Q: What does r2SCAN give for an O atom (bonded to 1 In, 1 Ga and 1 Zn; 3.63 Å from the defect) at an O vacancy holding one H (charge +1; as H on metal; the missing O was bonded to 3 Ga and 1 Zn; nearest metals Ga at 1.8 Å, Ga at 2.2 Å, Ga at 2.3 Å, Zn at 2.3 Å and Ga at 2.9 Å) in amorphous In-Ga-Zn oxide (In:Ga:Zn = 1:3:2) (remark: such values missed their lab check; a learned potential made the glass)?
A: The NQCC C_Q for ¹⁷O is 3.30 MHz and the η_Q is 0.44.

Task: estimate the HSE06 on r2SCAN geometries result for a Zn atom (bonded to 3 O; to 4 O without the defect; 2.29 Å from the defect) at an O vacancy (charge +2; the missing O was bonded to 1 Ga and 3 Zn; nearest metals Zn at 1.8 Å, Zn at 2.3 Å, Zn at 2.3 Å, Ga at 2.3 Å and Ga at 3.2 Å) in In-Ga-Zn oxide (amorphous, 1:1:4 metal atomic ratio) (remark: such values missed their lab check; a learned potential made the glass; includes a lasting rearrangement of the glass).
Answer: ⁶⁷Zn quadrupole coupling constant (C_Q) 52.5 MHz

Q: What does r2SCAN give for V_OH defect (one H inside an O vacancy) in a-In-Ga-Zn-O with In:Ga:Zn = 2:3:1 (q = 0, H–Ga = 1.63 Å, H–In = 2.07 Å, nearest O at 2.61 Å from H) (remark: a learned potential made the glass)?
A: The Bader charge on H is -0.44 e.

Q: What does TASK give for Hf substituting for In near the a-HfO₂/a-In₃GaZn₂O₈ interface (3.1 Å deep in a-In₃GaZn₂O₈, measured from interface 1) (remark: one site in one model; shallow levels aren't counted)?
A: The charge state stable throughout the band gap of amorphous In₃GaZn₂O₈ is 1 e.

Q: What does scalar-relativistic r2SCAN give for the isolated neutral Pd–I diatomic system (Pd → I (at rest), vs. E_lab, classical scattering on the repulsive part of V(r), lowest state found) (remark: not checked against measurements)?
A: The nuclear stopping cross section at 184 eV is 487 eV Å², the nuclear stopping cross section at 552 eV is 967 eV Å², the nuclear stopping cross section at 1839 eV is 1830 eV Å² and the nuclear stopping cross section at 5516 eV is 2980 eV Å².

Task: estimate the rev-vdW-DF2//r2SCAN+rVV10 result for the reaction N-H* + HfI4 → N-HfI3* + HI at a full inhibitor layer of acetylacetone (enol) (bound by Hacac + NH2* → C5H7O2* + NH3; 3.4 per nm²), less one molecule per cell, on amorphous Si3N4 with 4.3 NH2 and 4.3 NH per nm² (1.16 nm² cell) (remark: not checked against measurements; from a constrained structure, not a true saddle; its edge-sharing tetrahedra may be unusually reactive; one patch of a glass that a learned potential made; the slab has a lower form).
Answer: transition-state energy relative to the separated reactants 1.57 eV, activation barrier relative to the adsorbed state 3.01 eV and E_TS(inhibited) − E_TS(uninhibited), each at its best site 2.68 eV

Task: estimate the HSE06 on r2SCAN geometries result for B interstitial at the 90° Shockley partial dislocation in cubic Si [Fd3̄m, #227] (Burgers vector 1/6⟨112⟩, line along ⟨110⟩, glide plane (111), core structure: glide set, with the double-period reconstruction, one defect per 15.4 Å of line) (remark: not checked against measurements).
Answer: most stable charge state at the dislocation core with the Fermi level at mid-gap 0.00 e, stable q (bulk site, E_F − E_V = E_g/2) 1 e, core-site defect level (+1/0) above bulk E_v 0.12 eV, core-site defect level (0/-1) above bulk E_v 0.76 eV and charge transition level ε(+1/-1) in the bulk, relative to the VBM 0.89 eV

Q: What does PBEsol on HSE06 geometries give for a tantalum interstitial (Taᵢ) in monoclinic HfO₂ [P2₁/c, #14] (charge 0, spin 1/2, about C1 symmetry, nucleus: Hf with 7 O at 2.12 to 2.26 Å and 1 Ta at 2.64 Å, 2.64 Å from the atom with the most spin) (remark: hardly checked against measurements for such a metal; the orbital term is left out, and may be large; the isotropic part lacks core polarization)?
A: The ¹⁷⁷Hf isotropic hyperfine parameter a_iso is 61.4 MHz and the ¹⁷⁷Hf anisotropic hyperfine parameter b (A∥ = a + 2b) is 10.4 MHz.

Q: What does DD-r2SCAN give for N on O's site in beta-Ga2O3 [C2/m] (on the O site with 3 Ga neighbours at a mean 1.87 Å, net spin 1 μB at charge +2 and 0 μB at charge +1, in a metastable form at charge +2)?
A: The (2+/+) charge transition level above the VBM is 0.71 eV and the (2+/+) charge transition level below the CBM is 4.83 eV.

Task: estimate the ωB97M-V//ωB97X-D3(BJ) result for the gas-phase dissociation Cu(acac)(CNMe)⁺ → Cu(acac) + CNMe⁺ (CNMe: methyl isocyanide, acac: acetylacetonato) (remark: not checked against measurements; the double hybrid and the other functionals disagree).
Answer: energy change on dissociation at 0 K 6.20 eV

Q: What does LAK on r2SCAN geometries give for an In atom (bonded to 6 O; 3.67 Å from the defect) at interstitial H (charge -1; as H on metal; nearest metals In at 1.8 Å, In at 2.1 Å, In at 2.8 Å, In at 2.8 Å and In at 2.8 Å) in In-Ga-Zn oxide (amorphous, 10:1:1 metal atomic ratio) (remark: such values missed their lab check, which had only other elements; a learned potential made the glass; usually not the lowest form at this charge; the sign means little, as η is near 1)?
A: The ¹¹⁵In quadrupolar coupling constant C_Q is -177 MHz.

Task: estimate the scalar-relativistic Hartree-Fock result for the isolated neutral H–Pb diatomic system (lowest state identified, atoms colliding head-on, vs. initial relative kinetic energy) (remark: not checked against measurements).
Answer: distance of closest approach r_0 at E = 300 eV 0.3874 angstrom, distance of closest approach r_0 at E = 1000 eV 0.2305 angstrom and distance of closest approach r_0 at E = 3000 eV 0.1341 angstrom